Simulation summary

rev-vdW-DF2 run on bare Pt(111) substrate, ordered monolayer of the alcohol C10H5F17O (R-OH → RO* + ½ H2, R = 1H,1H,2H,2H-perfluorodecyl), 3.75 molecules per nm², 1 per cell finished: number of tail bonds in the gauche conformation = 0 per cell, mean number of adsorbate–substrate bonds = 1 per molecule, d(O_mol–Pt_surf) = 2.01 angstrom